Simulation summary

formula	symmetry	system	method	remark	result
wurtzite AlN with In on 33.3% of the cation sites	-	(0001) film at -3% biaxial strain, one quasi-random Al32In16N48 cell, uniform polarization reversal through the layered hexagonal structure	HSE06 on r²SCAN+rVV10 geometries	not checked against measurements	ΔEsw (switching barrier) 675.8 meV per formula unit
gaseous Cu(nacnac)(CO)	-	name: carbonyl(N,N'-dimethyl-2,4-pentanediiminato)copper	PBE0-D3(BJ)//ωB97X-D3(BJ)	not checked against measurements; more diffuse functions might bind the anion more; the ion is at best metastable	AEA -0.18 eV; E(neutral) − E(anion) at the anion's equilibrium geometry 0.09 eV
CO2 adsorbed on the (111) facet of CoSi2 with Si as the terminating layer	-	-	detailed balance with unit sticking on r²SCAN+rVV10//rev-vdW-DF2	the same calculation in rev-vdW-DF2 missed its lab check on binding energies	log10(k_des/s⁻¹) at 200 °C 7.4; log10(k_des/s⁻¹) at 300 °C 9.0; log10(k_des/s⁻¹) at 400 °C 10.1
Au1 Li3	Fm-3m	r2SCAN structure	r²SCAN+SOC + Boltzmann transport with a constant mean free path	the same calculation in r2SCAN missed its lab check; the lattice has imaginary phonons at 295 K in one or more functionals; the mean Hall coefficient's sign depends on the scattering that is assumed	295 K ordinary Hall coeff. (low field, − for electrons, + for holes) 0.426 ×10⁻¹⁰ m³/C
amorphous indium gallium oxide with an atomic In:Ga ratio of 3:1	-	O atom (bonded to 2 In and 1 Ga; 2.74 Å from the defect) at an O vacancy (charge 0; the missing O was bonded to 3 In and 1 Ga; nearest metals In at 1.9 Å, In at 2.2 Å, In at 2.5 Å, Ga at 3.1 Å and Ga at 3.5 Å)	DFT-r2SCAN	not checked against measurements; a learned potential made the glass; it may ionize in a larger cell; includes a lasting rearrangement of the glass; with the core hole its sign may differ	O 1s XPS binding energy shift (initial-state approximation) referenced to the mean of all O sites in the defect-free film -0.17 eV; O 1s binding energy shift without final-state effects, relative to the same atom in the absence of the defect 0.19 eV
the Σ3 (55-7)/(-1-13)[1-10] asymmetric tilt grain boundary in diamond-cubic Si	-	-	DFT-PBEsol	from thin grains and few k-points, so it can be tenths of an eV off; a lower structure may exist; the boundary was relaxed in a higher electronic state	position of the highest occupied level relative to the bulk valence band edge -0.15 eV; lowest empty level referenced to the bulk CBM -0.27 eV
BHN(CH3)2* → N(CH3)2* + BH* on Mo(110)	-	-	optB88-vdW//rev-vdW-DF2	the same calculation in rev-vdW-DF2 missed its lab check	reaction barrier measured from the adsorbed reactant 1.34 eV
CH3O* → HCHO* + H* on the Sc/Si-terminated ScSi(010) surface (lattice constants c < a < b)	-	-	optB88-vdW//rev-vdW-DF2	the same calculation in rev-vdW-DF2 missed its lab check	reaction barrier measured from the adsorbed reactant 1.27 eV